GaN with Si₃N₄ films on its polar faces, N vacancy (charge 0; spin moment 1 μB; 5.1 Å into the amorphous Si3N4 from the interface at the Ga face (0001) of GaN; nearest its centre are Si at 1.4 Å, Si at 2.0 Å and N at 2.6 Å) in a stack by PBEsol on HSE06 geometries (remark: atoms' shifts narrowly missed their lab check; one small model of the interface; includes a wider rearrangement of the stack; atoms move off their sites) -> defect-induced initial-state N 1s core-level shift for one atom 3.2 Å from the defect center -0.41 eV, defect-induced initial-state N 1s core-level shift for one atom 3.3 Å from the defect center -0.30 eV, defect-induced initial-state Si 2p core-level shift for one atom 3.3 Å from the defect center -0.46 eV, defect-induced initial-state Si 2p core-level shift for one atom 3.4 Å from the defect center 0.16 eV